Calculated properties

crystal & symmetry & case & theory & remark & result \\
\hline
Bi2Mo4O16Ra & No. 15 & - & r²SCAN+rVV10 & - & net moment 0.00 μB/atom \\
LiBaBO3 & P21/c & (10-1) surface & DFT (r2SCAN) & - & ionization energy 4.47 eV \\
half-Heusler ZrIrAs & F-43m & - & hybrid DFT (HSE06) & - & theoretical band gap 1.06 eV \\
rhombohedral BiAlO3 & R3c & (11-20) surface & DFT (r2SCAN) & perhaps lowered by a distortion & surface energy 0.98 J/m2 \\
Be15Ni2Ti2 & No. 166 & - & DFT (r2SCAN) & - & net moment 0.00 μB/atom \\
Cu2KSe4Ta & No. 40 & - & hybrid DFT (HSE06) & - & theoretical least direct gap 2.51 eV \\
CuIP4Se4 & No. 64 & - & AMSET (on r²SCAN's bands) & - & mobility of electrons in the cell 11.8 cm²/(V s); mobility of holes in the cell 25.9 cm²/(V s) \\
O7Sr3Zr2 & No. 68 & - & DD-r²SCANH with spin-orbit coupling & - & excess of the least direct gap over the band gap by DD-r2SCANH 0.04 eV \\